DFT results

DFT (PBE) run on TaWN₂ (space group P3m1), +1.5% biaxial strain in the (0001) plane finished: lattice constant a = 3.110 Å, lattice constant c = 6.118 Å, density = 12.73 g/cm³, mean distance to the nearest neighbour = 1.975 Å, shortest distance from Ta to its first shell of neighbours = 1.987 Å, longest distance from Ta to its first shell of neighbours = 2.087 Å
MS2 run on Co₄NiGe (space group P6̄m2), at 7.5 GPa finished: magnetic moment = 1.1 μB per atom
HSE06@PBE run on β-Sn₃N₄ (space group P6₃/m) finished: calculated band gap = 1.3 eV; vs experiment: Sn3N4 (γ, spinel, Fd-3m): band gap 1.55 eV
r2SCAN meta-GGA run on ordered Sc₀.₇₅Al₀.₂₅N (space group C2/m) finished: volume = 11 Å³ per atom